{"formula": "Mo3Si", "sg": "Pm-3n", "case": "interstitial P, under 1 bar of P2, if no compound forms", "xc": "PBEsol on rescaled r2SCAN geometries", "remark": "not checked against measurements", "log10 of the phosphorus solubility (atoms per host atom) at 100 °C": -59.9, "log10 of the phosphorus solubility (atoms per host atom) at 400 °C": -35.0, "log10 of the phosphorus solubility (atoms per host atom) at 800 °C": -23.4}
{"formula": "HfN", "sg": "Fm-3m, No. 225", "case": "P at an interstitial site, host N forced off its site and replaced there by P, exposed to 1 bar P2 gas, compound formation suppressed", "xc": "RPBE on rescaled r2SCAN geometries", "remark": "not checked against measurements; the small cell strains the interstitial, raising its energy", "log10 of the phosphorus solubility (atoms per host atom) at 100 °C": -75.5, "log10 of the phosphorus solubility (atoms per host atom) at 400 °C": -43.9, "log10 of the phosphorus solubility (atoms per host atom) at 800 °C": -29.2}
{"formula": "Ti2AlC", "sg": "P63/mmc", "case": "interstitial P, under 1 bar each of PH3 and H2, if no compound forms", "xc": "PBEsol on rescaled r2SCAN geometries", "remark": "not checked against measurements; beyond the dilute limit, so only a formal value", "log10 of the phosphorus solubility (atoms per host atom) at 100 °C": 9.4, "log10 of the phosphorus solubility (atoms per host atom) at 400 °C": 5.5, "log10 of the phosphorus solubility (atoms per host atom) at 800 °C": 3.8}
{"formula": "TiAlN2", "sg": "I41/amd, No. 141", "case": "P at an interstitial site, host N forced off its site and replaced there by P, exposed to 1 bar P2 gas, compound formation suppressed", "xc": "RPBE on rescaled r2SCAN geometries", "remark": "not checked against measurements; the small cell strains the interstitial, raising its energy", "log10 of the phosphorus solubility (atoms per host atom) at 100 °C": -90.4, "log10 of the phosphorus solubility (atoms per host atom) at 400 °C": -52.4, "log10 of the phosphorus solubility (atoms per host atom) at 800 °C": -34.6}
{"formula": "Pd", "sg": "Fm-3m, No. 225", "case": "P at an interstitial site, p(PH3) = p(H2) = 1 bar, assuming no compound formation", "xc": "PBEsol on rescaled r2SCAN geometries", "remark": "not checked against measurements; run without spin, though r2SCAN would give the crystal moments; beyond the dilute limit, so only a formal value", "log10 of the phosphorus solubility (atoms per host atom) at 100 °C": 16.4, "log10 of the phosphorus solubility (atoms per host atom) at 400 °C": 9.3, "log10 of the phosphorus solubility (atoms per host atom) at 800 °C": 6.1}
{"formula": "AuAl2", "sg": "Fm-3m", "case": "interstitial P, P takes a site of Au and pushes that atom out, under 1 bar each of PH3 and H2, if no compound forms", "xc": "DFT (r2SCAN)", "remark": "not checked against measurements; the lowest interstitial has a host atom off its site, which may take a high barrier to reach; in the undisturbed crystal it would dissolve less, bind to vacancies more strongly and perhaps move faster", "log10 of the phosphorus solubility (atoms per host atom) at 100 °C": -20.9, "log10 of the phosphorus solubility (atoms per host atom) at 400 °C": -10.9, "log10 of the phosphorus solubility (atoms per host atom) at 800 °C": -6.0}